ordered Hf0.5Zr0.5O2 (space group Pc), Ga–Sc defect pair (Ga(Hf)–Sc(Hf)), polar orthorhombic phase, Hf and Zr in alternate (001) planes, charge -1, spin 1/2, about C1 symmetry, nucleus: Hf with 7 O at 2.03 to 2.26 Å, 3.75 Å from the atom with the most spin
functional: DD-PBE0 on HSE06 geometries
remark: this charge is never the stable one
spin density integrated over the atom's Voronoi cell: -0.001 electrons

zinc-blende GaAs (space group F-43m), O on As's site next to Zn on Ga's site, charge 0, C3v symmetry
functional: RPBE at r2SCAN's lattice
average O–Ga bond length (3 bonds of the defect O, 64-site supercell, single k-point): 2.042 Å

GaN, P–N defect pair (P(N)–N(i)), charge -1, C1 symmetry, local vibrational mode: the 3rd highest of 3 found about its light atoms, shared by the defect's P and N, in a phonon gap
functional: PBEsol at r2SCAN's lattice
remark: its lab check passed, but had no case like this
harmonic wavenumber: 372 cm-1

gas-phase reaction of Ta((CH3)3CN)(N(CH3)2)3 with SiH4 to form the addition product Ta((CH3)3CNH)(N(CH3)2)3(SiH3)
functional: transition-state theory with Eckart tunneling on PW6B95-D3(BJ)//ωB97X-D3(BJ)
remark: not checked against measurements; may be far slower at low pressure
log10 k_HPL at 100 °C (k in cm³/molecule/s): -28.7
log10 k_HPL at 200 °C (k in cm³/molecule/s): -25.6
log10 k_HPL at 300 °C (k in cm³/molecule/s): -23.4
log10 k_HPL at 400 °C (k in cm³/molecule/s): -21.8

α-cristobalite SiO2(101) with 4.9 OCH3 per nm², etch step (*O)3Si(OCH3) + HF(g) → (*O)3SiF + CH3OH(g) (HF replacing OCH3), 1.63 nm² cell
functional: HSE06-D3(BJ)//r2SCAN+rVV10
lowest unoccupied eigenvalue of the reacted slab, referenced to the vacuum level, with no gas-phase products present: -0.60 eV

HfO2/SiO2 on Si0.5Ge0.5(001) strained to Si, Si atom (bonded to 1 O at 1.68 Å, 2 Si at 2.39 to 2.48 Å and 1 Ge at 2.47 Å; 1.3 Å from the defect's centre; 0.3 Å into the Si0.5Ge0.5 from the Si0.5Ge0.5/SiO2 interface at the channel's upper face) at an O vacancy (charge 0; 0.1 Å into the amorphous SiO2 from the Si0.5Ge0.5/SiO2 interface at the channel's upper face) in a stack
functional: r2SCAN ΔSCF on HSE06 geometries
remark: atoms' shifts narrowly missed their lab check; one small model of the interface; the alloy is an ordered stand-in; the frozen core made Si's shifts 12% too large in test molecules
Si 2p XPS chemical shift relative to the average binding energy inside defect-free Si0.5Ge0.5: 1.28 eV

amorphous In-Ga-Zn oxide (In:Ga:Zn = 3:2:1), O atom (bonded to 2 In and 1 Zn; 3.25 Å from the defect) at interstitial H (charge -1; as a hydroxyl; nearest metals Ga at 2.4 Å, In at 2.8 Å, Zn at 2.9 Å, Zn at 3.0 Å and Ga at 3.6 Å)
functional: HSE06 on r2SCAN geometries
remark: such values missed their lab check; a learned potential made the glass; it may ionize in a larger cell; metals trap two of the electrons, and in HSE06 such forms are almost never as stable as charge +1; includes a lasting rearrangement of the glass
¹⁷O quadrupole coupling C_Q (eQV_zz/h): 6.10 MHz

corundum (Al2O3), oxygen divacancy (V(O)–V(O)), net spin 1 μB at charge +3 and 0 μB at charge +2
functional: DFT-r2SCAN
remark: one charge is never the lowest (negative U); a lower electronic state was found; the pair isn't bound at some charges; such barriers missed their lab check, and real ones can be far lower
classical hole trapping barrier from configuration-coordinate potential energy curves, defect charge +2 before capture: 0.08 eV
activation barrier for capture of a hole at charge +2, Marcus model: 0.07 eV

clean bixbyite In2O3(111) surface, etch step *InF2 + HF(g) → *InF2-F + H (on 1 O), where F is shared with In and In (HF splitting its H-F bond; once the site has reacted with 2 HF), 1.78 nm² cell
functional: r2SCAN+rVV10
remark: not checked against measurements; a lower path may exist
E(TS) − E(adsorbed reactants): 1.40 eV
E(TS) − E(separated reactants): 0.16 eV
E_a,rev: 0.44 eV

initially bare Ag(100), after adsorbing 12.0 F per nm², reaction HF(g) → F(surface) + 1/2 H2(g), 1.33 nm² cell
functional: RPBE//r2SCAN+rVV10
remark: r2SCAN+rVV10 missed its lab check; a rebuilt layer, which a real surface needn't reach
coverage-averaged reaction energy, 0 → this coverage: 0.66 eV

the reaction Mo(CH2CHCH2)Cp(CO)2* + H* → MoCp(CO)2* + CH3CHCH2* on Mo(321)
functional: rev-vdW-DF2
remark: the saddle is only one stage's, and another may be higher; the barrier may be far too high, as the path may not begin at the reactant's lowest pose; DFT didn't follow the whole path
r(Mo···C) of the scissile bond in the transition structure: 3.69 Å
carbon-hydrogen distance in the activated complex (bond being formed): 1.16 Å
magnitude of the imaginary frequency at the transition state in the rigid-slab approximation: 68 cm-1

bulk SnO2 (space group P42/mnm), etch reaction SnO2(s) + 4 Htfac(g) → Sn(tfac)4(g) + 2 H2O(g) (tfac = trifluoroacetylacetonate)
functional: RPBE//r2SCAN+rVV10
remark: only r2SCAN+rVV10 has a lab check's verdict
overall energy of reaction per atom etched: 1.38 eV

formation of Ir(CH2CHCH2)(CO)2* and CO* from Ir(CH2CHCH2)(CO)3* on the (111) facet of Ir already carrying 5.6 CO* per nm², 1.61 nm² cell
functional: harmonic transition-state theory on RPBE//rev-vdW-DF2
remark: the barrier may be far too high, as the path may not begin at the reactant's lowest pose; may be too fast, as any rise to the separated fragments isn't counted
log10 γ (reaction probability per gas-phase collision with the surface, no blocking by the layer, 300 °C): -12.8

β-Ga2O3, In–vacancy defect pair (In(Ga)–V(Ga)), charge -2, spin 1/2, on the Ga site with 4 O at a mean 1.84 Å and the Ga site with 6 O at a mean 2.00 Å, about Cs symmetry, nucleus: In with 6 O at 2.08 to 2.23 Å, part of the defect, 6.8 Å from the atom with the most spin
functional: PBEsol on HSE06 geometries
¹¹⁵In nuclear quadrupole coupling constant: 126 MHz
spin density integrated over the atom's Voronoi cell: 0.000 electrons

otherwise H-terminated Ge(001)-(2×1), reaction B2H6(g) → BH3* + BH3(g) (dissociative adsorption; one BH3 stays on the Ga atom) at the two atoms of one dimer (bare Ge and bare Ga), 2.56 nm² cell
functional: HSE06-D3(BJ)//r2SCAN+rVV10 with a ωB97M-V cluster correction
remark: not checked against measurements
precursor-state adsorption energy before reaction (negative = bound): -0.40 eV
reaction energy from separated reactants to separated products: 0.58 eV

Al(iPr-amd)(CH3) fragment adsorbed on Al-terminated Ni2Al3(10-11), iPr-amd: N,N'-diisopropylacetamidinate
functional: optB88-vdW//rev-vdW-DF2
remark: the same calculation in rev-vdW-DF2 missed its lab check
formation energy taking Al(s), CH4(g), NH3(g) and H2(g) as the reference states: 3.83 eV